{"formula": "BaZnCr2O8", "sg": "R-3, rhombohedral", "case": "neutral zinc antisite on the chromium site (Zn_Cr), periodic cell with 36 atoms", "xc": "DFT (PBEsol)", "cell spin magnetic moment [Bohr magnetons]": 4, "maximum local spin moment [Bohr magnetons]": 1.222}
{"formula": "Cd6SSe3Te2", "sg": "Pm, monoclinic", "case": "neutral selenium antisite on the tellurium site (Se_Te) (site 1 of 2), pure-element reservoirs, 24-atom supercell", "xc": "r2SCAN meta-GGA", "formation energy E_f [eV]": -0.48}
{"formula": "T2-phase Ta5B2Ge", "xc": "optB88-vdW", "DOS within ~0.4 eV of EF [states/eV per atom]": 0.351}
{"formula": "YIr4Ge6", "sg": "I-42m, tetragonal", "case": "neutral vacancy on the germanium sublattice (V_Ge) (site 1 of 2), periodic cell with 33 atoms", "xc": "DFT (PBEsol)", "DOS within ~0.4 eV of EF [states/eV per atom]": 0.212}
{"formula": "ZnGaAsS", "sg": "R3m, rhombohedral", "case": "(11-20) slab, 13.7 Å thick film", "xc": "SG4", "remark": "doubtful: it includes the strain energy of another functional's geometry", "surface energy per unit area [J/m2]": 0.52}
{"formula": "Y5PtAu4", "sg": "P4/mmm, tetragonal", "case": "(1 1 0) slab, 7.5 Å thick film", "xc": "vdW-DF3-opt2", "DOS within ~0.2 eV of EF [states/eV per atom]": 0.876}
{"formula": "Ta2Nb2C3", "sg": "R-3m, rhombohedral", "case": "(10-11) slab, 10.7 Å thick film", "xc": "r2SCAN meta-GGA", "remark": "doubtful: the cells may differ in a second way, such as a distortion that only some of them made, so their differences needn't come from the stated change", "DOS within ~0.2 eV of EF [states/eV per atom]": 0.383}
{"formula": "Co2ZnB", "sg": "P21/m", "xc": "HSE06 hybrid DFT", "DOS within ~0.4 eV of EF [states/eV per atom]": 0.355}
{"formula": "InGaAl2P2SbAs", "sg": "Cm, monoclinic", "xc": "PET-OMat-S+D3(BJ) (machine-learned potential)", "isotropic shear modulus μ (Hill approximation) [GPa]": 27.59, "Young's modulus (Voigt–Reuss–Hill average) [GPa]": 72.32, "highest zone-center phonon frequency of the computed cell [cm⁻¹]": 402.4, "enthalpy of mixing ΔH_mix from the Cm end members InGaAl2P2Sb2 and InGaAl2P2As2 [meV per atom]": 16.52, "VRH Poisson's ratio": 0.310, "empirical Vickers hardness estimate [GPa]": 4.167}
{"formula": "MgRu2Ge2", "sg": "P4/mbm", "case": "neutral Mg-on-Ru antisite, 30-atom cell", "xc": "r²SCAN+D3(BJ)-ATM", "DOS within ~0.4 eV of EF [states/eV per atom]": 0.320}
{"formula": "AlBP2", "sg": "Pmn21", "case": "(100) surface, 15.5 Å film", "xc": "HISS", "calculated Eg (direct) [eV]": 2.592}
{"formula": "Zn2Cl3Br", "sg": "Pmm2, orthorhombic", "case": "sulfur on the chlorine site (S_Cl) (site 3 of 3), 1 out of 12", "xc": "r²SCAN+D4", "cell spin magnetic moment [Bohr magnetons]": 1, "maximum local spin moment [Bohr magnetons]": 0.543}
{"formula": "K2NaNbSe4", "sg": "I-42m, tetragonal", "case": "(1 0 0) slab, 15.9 Å thick film", "xc": "HISS", "remark": "doubtful: the cells may differ in a second way, such as a distortion that only some of them made, so their differences needn't come from the stated change", "calculated Eg (direct) [eV]": 2.808}
{"formula": "ZnInPS", "sg": "R3m, rhombohedral", "case": "(11-20) slab, 16.0 Å thick film", "xc": "r2SCAN meta-GGA", "ionization potential (IP) [eV]": 5.59}
{"formula": "Rh5Zn", "case": "(101) film, about 10 Å thick ({331} on the underlying cubic axes), with Co for the outermost Rh", "xc": "r2SCAN meta-GGA", "DOS within ~0.2 eV of EF [states/eV per atom]": 1.066, "spin polarization near the Fermi level [%]": -5.12, "maximum local spin moment [Bohr magnetons]": 2.257}
{"formula": "Pu4As3P", "sg": "Pm-3m, cubic", "xc": "HSE06 hybrid DFT", "DOS within ~0.4 eV of EF [states/eV per atom]": 0.813, "spin polarization near the Fermi level [%]": 94.22, "maximum local spin moment [Bohr magnetons]": 4.834}